Calculated properties

| Formula | System | Functional | Remark | Core-level Zn 2p binding-energy shift (relative to its element's mean in the defect-free film) [eV] |
|---|---|---|---|---|
| a-InGaZnO4 at a low density of 5.24 g/cm³ | Zn atom (with a share of the trapped electrons; neighbours O at 1.92 and 1.94 Å; nearest metal Ga at 2.55 Å; 1.4 Å from the defect) at an O vacancy (charge 0; the missing O was bonded to 1 Ga and 2 Zn; nearest metals Zn at 1.4 Å, Zn at 1.6 Å, Ga at 1.6 Å, Zn at 3.5 Å and Ga at 3.6 Å) | r2SCAN ΔSCF | not checked against measurements; a learned potential made the glass | 0.41 |